DFT results

When Tl₃In₂I₅ (space group C2/m, #12) is calculated with MS-B86bl (remark: doubtful: it includes the strain energy of another functional's geometry), the ΔHf is -0.5 eV per atom.

We ran HSE06 on the (10-10) surface of BaCu2Al (space group R-3m) (7.4 Å film) and found that its calculated Eg is 0.0 eV.

When ordered Mg₀.₂Hg₀.₈Se (space group I-4m2, #119) is calculated with PET-MAD-S 1.6+D3(BJ) (machine-learned potential), the V/N is 29 A^3/atom.

We ran HISS on orthorhombic ruthenium diboride and found that its electronic density of states near the Fermi level (within about 0.4 eV) is 0.117 states/eV per atom.

We ran r2SCAN+rVV10 on NbW₃Co₈ (space group P-4m2, #115) and found that its electronic density of states near the Fermi level (within about 0.4 eV) is 1.037 states/eV per atom, its near-EF spin polarization is -23.06 % and its maximum spin magnetic moment on a single atom is 1.876 Bohr magnetons.

When Cs2NiCl5 (space group I4mm) is calculated with optPBE-vdW (remark: doubtful: the k-points may have missed a band edge, or a crossing of bands), the calculated Eg is 0.6 eV.

When the UFe₂Si₂ (100) surface (space group I4/mmm, #139) (film 3.9 angstroms in thickness) is calculated with r²SCAN (remark: doubtful), the surface energy γ is 1.9 J/m².

When Ta₂Pt₄Ni₃ (space group C2/m, #12) is calculated with HSE06 (remark: doubtful: it includes the strain energy of another functional's geometry), the ΔHf is -0.6 eV per atom.

When the Ag₂SiSe₃ (010) surface (space group Cmc2₁, #36) (film 10.8 angstroms in thickness) is calculated with HSE06, the calculated Eg is 2.1 eV.

When Hf₃TiS₄Se₄ (space group Pm, #6) is calculated with HSE06+D3, the cell parameter a is 6.166 Å, the unit-cell parameter b is 3.627 Å, the unit-cell parameter c is 12.53 Å, the ρ is 6.087 g/cm^3, the average nearest-neighbor distance is 2.530 Å and the interaxial angle β in the conventional cell is 90.01 °.

When a neutral hafnium-on-antimony antisite (next to 3 Hf and 3 Zr) in HfZr₃Sb₂As₂ (space group P3m1, #156) (simulation box of 32 atoms) is calculated with HSE06, the electronic density of states near the Fermi level (within about 0.4 eV) is 0.423 states/eV per atom.

We ran GGA-PBEsol on the GaSiO₃ (10-11) surface (space group P-31m, #162) (film 10.1 angstroms in thickness) and found that its ionisation energy is 7.0 eV.

We ran revM06 on AgFeI4 (space group I-4) (remark: not the ground state) and found that its maximum spin magnetic moment on a single atom is 3.949 Bohr magnetons.

When Hf₃TaS₂TeSe₅ (space group Pm, #6) is calculated with rVV10, the bulk modulus K is 34 GPa.

We ran r²SCAN on a neutral germanium-site vacancy (site 8 of 8) in ordered Sn₀.₁₈₇₅Si₀.₃₁₂₅Ge₀.₅ (space group R3m, #160) (simulation box of 48 atoms) and found that its average outward relaxation of the first-neighbor shell around the defect is -0.406 Å and its maximum host-atom displacement is 0.494 Å.

When Ti₃In (space group Pm-3m, #221) is calculated with HSE03 (remark: doubtful), the Fermi velocity averaged over the Fermi surface is 2.485 10⁵ m/s.

We ran WC on A15 Mo3Sn (space group Pm-3n) and found that its electronic density of states near the Fermi level (within about 0.4 eV) is 0.596 states/eV per atom.

We ran r2SCAN+rVV10 on ScVFe₂ (space group P4/mmm, #123) (remark: doubtful: it includes the strain energy of another functional's geometry) and found that its ΔHf is 0.0 eV per atom.

When the NaNpCO₅ (100) surface (space group Pmn2₁, #31) (film 12.2 angstroms in thickness) is calculated with HSEsol, the electron affinity is 3.0 eV.

When the Sc₆SbSe₅ (010) surface (space group C2/m, #12) (film 5.8 angstroms in thickness) is calculated with HSE06 (remark: doubtful: it includes the strain energy of another functional's geometry), the surface energy γ is 0.9 J/m².

We ran PBEsol+DMFT on an aluminum dopant on a tin site in NiSn₄ (space group P4/nbm, #125) (x_Al = 12.5%) and found that its largest screened d-shell local moment in the paramagnetic phase is 0.048 Bohr magnetons and its largest instantaneous d-electron local moment is 0.959 Bohr magnetons.

When ZrTi2Al5 (space group I4/mmm) is calculated with r²SCAN, the cell parameter a is 4.000 Å and the unit-cell parameter c is 16.61 Å.

When a cadmium dopant on a zinc site (next to 4 Te) in Zn₃STe₂ (space group C222, #21) (1 of 12 replaced) is calculated with r²SCAN, the calculated largest energy gap near the Fermi level is 0.628 eV and the calculated electronic gap between occupied and empty levels is 0.628 eV.

We ran GGA-PBEsol on a lead dopant on an indium site in InCuHfSe₃ (space group Cmcm, #63) (1 of 6 replaced) and found that its substitution energy E_sub is 0.4 eV.